Calculated properties

SOGGA run on RhTi2 [I4/mmm, tetragonal] finished: D(E) averaged from about 0.4 eV below to about 0.4 eV above E_F = 0.618 states/eV per atom